Calculations on the (112) SrPtIn4 surface (space group Cmcm, No. 63) (terminated by In over Pt) with r2SCAN yield a direction-averaged surface stress (tensile positive) of 0.7 N/m. Calculations on the (110) surface of HfNi5 (space group F-43m) (ending in half a plane of Ni over HfNi3) with r2SCAN yield a direction-averaged surface stress (tensile positive) of 2.0 N/m. With r2SCAN, we obtain for the (101) BaLa2Ta2N6 surface (space group I4/mmm, No. 139) (terminated by a half-occupied layer of Ba over N) a direction-averaged surface stress (tensile positive) of 1.9 N/m. With r2SCAN+rVV10, we obtain for the (001) TlSn2Br5 surface (space group I4/mcm, No. 140) (terminated by a half-occupied layer of Tl over 2 Br) a direction-averaged surface stress (tensile positive) of -0.1 N/m. With r2SCAN, we obtain for the (010) Hf3ZnN surface (space group Cmcm, No. 63) (terminated by Zn over 2 Hf) a direction-averaged surface stress (tensile positive) of 3.2 N/m. Calculations on the (041) surface of TaNiS5 (space group Cmcm) (ending in S over half a plane of Ni and S) with r2SCAN+rVV10 yield a direction-averaged surface stress (tensile positive) of -0.4 N/m. With r2SCAN, we obtain for the (11-1) surface of Ti4CN (space group P21/c) (ending in Ti over Ti2CN) a direction-averaged surface stress (tensile positive) of 1.4 N/m. With r2SCAN, we obtain for the (110) Sc2BC2 surface (space group I4/mmm, No. 139) (terminated by Sc2BC2 over Sc2BC2) a direction-averaged surface stress (tensile positive) of 1.9 N/m. With r2SCAN, we obtain for the (110) L12 FePd3 surface (terminated by a half-occupied layer of FePd over 2 Pd) a direction-averaged surface stress (tensile positive) of 2.0 N/m. Calculations on the (100) ErPdP surface (space group Pnma, No. 62) (terminated by Er over Pd) with r2SCAN yield a direction-averaged surface stress (tensile positive) of 0.1 N/m. With r2SCAN, we obtain for the (112) surface of ScMn2BC (space group Cmcm) (ending in Mn over B) a direction-averaged surface stress (tensile positive) of 0.5 N/m. Calculations on the (100) SrCa2In2Ge surface (space group Cmcm, No. 63) (terminated by SrCa2In2Ge over SrCa2In2Ge) with r2SCAN yield a direction-averaged surface stress (tensile positive) of 0.3 N/m.